Calculations on the (112) surface of Sc2Mg2PdPt2Zn in P-4m2 (ending in Sc2Mg2PdPt2Zn over Sc2Mg2PdPt2Zn) with r2SCAN yield a work function Φ of 3.9 eV. With r2SCAN, we obtain for the (10-10) surface of Zr2Ta3Ir in P63/mmc (ending in half a plane of Ir over 2 Ta) a specific surface energy of 2.7 J/m². Calculations on a MnCrTa(011) slab in Imma, #74 (outermost layer Ta, subsurface Mn and, on the other side, outermost layer Cr$_{2}$Mn, subsurface Ta) with r2SCAN yield an avg. surface energy γ$_{s}$ of 2.52 J/m² and a directionally averaged mean tensile surface stress f of 1.4 N/m. With r2SCAN, we obtain for a MnP-type iron arsenide(101) slab in Pnma, #62 (outermost layer As, subsurface Fe$_{2}$As) a magnetization integrated within the sphere around each topmost Fe atom of 2.67 Bohr magnetons. Calculations on the Mg–Si complex (Mg$_{Sc}$–Si$_{Sc}$) in cubic scandium oxide with r2SCAN yield a (1+/2+) defect level above the top of the valence band of 0.06 eV, a (0/1+) defect level above the top of the valence band of 0.36 eV and a (2−/0) defect level above the top of the valence band of 4.46 eV. With r2SCAN, we obtain for an AlGa$_{2}$PtLa(011) slab in Imm2, #44 (outermost layer Ga, subsurface Ga and Pt) a work function Φ of 4.5 eV. With HSE06, we obtain for a Sb vacancy (V$_{Sb}$) in Al$_{3}$Sr$_{3}$Ge$_{2}$SbO$_{14}$ in P321, #150 (remark: further charges may be stable) a (2+/3+) defect level above the top of the valence band of 0.49 eV, a (2+/3+) defect level below the bottom of the conduction band of 4.98 eV, a (1+/2+) defect level above the top of the valence band of 0.98 eV, a (1+/2+) defect level below the bottom of the conduction band of 4.49 eV, a (1−/1+) defect level above the top of the valence band of 1.87 eV and a (1−/1+) defect level below the bottom of the conduction band of 3.60 eV. Calculations on an ordered Hg$_{0.5}$Zn$_{0.5}$S(001) slab in P$\bar{4}$m2, #115 (outermost layer a half-occupied layer of Hg, subsurface S, from the bulk band edges) with r2SCAN yield an electron affinity (EA) of 4.7 eV. With r2SCAN, we obtain for La on Ca's site next to Y on Ca's site in CaF2 in Fm-3m (remark: the host may rearrange around La_Ca–Y_Ca(0); the host may rearrange around La_Ca(-1)) an E$_{bind}$ (La$_{Ca}^{1-}$ + Y$_{Ca}^{1+}$ ⇌ (La$_{Ca}$–Y$_{Ca}$)$^{0}$, positive means attraction) of 1.00 eV. Calculations on an antiperovskite SnCa$_{3}$O(110) slab in Pm$\bar{3}$m, #221 (outermost layer a half-occupied layer of Ca, subsurface CaSnO, from the bulk band edges) with HSE06 (remark: The ionisation energy lies outside the usual range, so it may be wrong) yield an electron affinity (EA) of 1.5 eV. Calculations on an Al$_{2}$MnTe$_{4}$(101) slab in I$\bar{4}$2m, #121 (outermost layer Te, subsurface Al) with r2SCAN+rVV10 yield a magnetization integrated within the sphere around each topmost Mn atom of 4.34 Bohr magnetons. Calculations on a neutral Si vacancy (V$_{Si}$) in PtNbSi in Pnma, #62 (under silicon-rich conditions) with r2SCAN yield a formation energy before geometry optimization of 2.57 eV and a net magnetic moment change Δμ of 0.0 Bohr magnetons. Calculations on a rock-salt strontium sulfide(110) slab in Fm$\bar{3}$m, #225 (outermost layer SrS, subsurface SrS) with r2SCAN+rVV10 yield a specific surface energy of 1.1 J/m². With HSE06, we obtain for the S–Li complex (S$_{O}$–Li$_{i}$) in monoclinic gallium oxide an E$_{bind}$ (Fermi energy at mid-gap, positive means attraction) of 0.03 eV, an E$_{bind}$ (Fermi energy at the conduction band edge, positive means attraction) of 0.03 eV and an E$_{bind}$ (neutral pair from neutral constituents, positive means attraction) of 0.03 eV. With r2SCAN with HSE06 band edges, we obtain for the O self-interstitial (O$_{i}$) in high-temperature WLa$_{2}$O$_{6}$ (remark: further charges may be stable) a PL FWHM (300 K, electron capture, initial charge -1) of 0.78 eV. Calculations on an Al-on-Ga antisite (Al$_{Ga}$) in ordered Ga$_{0.5}$Al$_{0.5}$Sb in I$\bar{4}$2d, #122 (at the defect's most favorable μ limit) with r2SCAN+rVV10 with HSE06 band edges yield a formation energy at the VBM for charge state 0 of 0.01 eV. Calculations on an AlIr$_{3}$Y$_{2}$(10$\bar{1}$1) slab in R$\bar{3}$m, #166 (outermost layer a half-occupied layer of Y, subsurface Ir$_{2}$Al) with r2SCAN yield a work function Φ of 2.9 eV. With r2SCAN, we obtain for a Rb$_{2}$AgS$_{3}$C$_{3}$N$_{3}$(110) slab in P2$_{1}$/c, #14 (outermost layer a half-occupied layer of Ag, subsurface Ag) a specific surface energy of 0.2 J/m². Calculations on a Sn vacancy (V$_{Sn}$) in SnHgCu$_{2}$Te$_{2}$Se$_{2}$ in C2, #5 (at the defect's most favorable μ limit) with r2SCAN+rVV10 with HSE06 band edges yield a midgap formation energy of 2.01 eV. With HSE06, we obtain for a Zn$_{3}$TeS$_{2}$(101) slab in Cc, #9 (outermost layer Zn, subsurface ZnTeS$_{2}$, from the bulk band edges) an electron affinity (EA) of 3.5 eV. With DD-RSH-CAM, we obtain for the Te self-interstitial (Te$_{i}$) in Y$_{2}$TeSe$_{2}$ in Immm, #71 (remark: further charges may be stable) a (0/4+) defect level above the top of the valence band of 0.23 eV, a (0/4+) defect level below the bottom of the conduction band of 2.19 eV, a (1−/0) defect level above the top of the valence band of 2.08 eV, a (1−/0) defect level below the bottom of the conduction band of 0.33 eV, a (2−/1−) defect level above the top of the valence band of 2.30 eV and a (2−/1−) defect level below the bottom of the conduction band of 0.11 eV. With r2SCAN+rVV10, we obtain for GaBiY$_{2}$S$_{6}$ in P2$_{1}$/m, #11 a computed bandgap of 2.3 eV. Calculations on an Y vacancy (V$_{Y}$) in ScY$_{3}$O$_{6}$ in R$\bar{3}$, #148 with r2SCAN with HSE06 band edges yield a PL FWHM (300 K, electron capture, initial charge -2) of 0.68 eV. With r2SCAN, we obtain for a neodymium nitride(210) slab in Fm$\bar{3}$m, #225 (outermost layer NdN, subsurface NdN) (remark: 4f levels left out) a mean in-plane tensile surface stress of 0.4 N/m.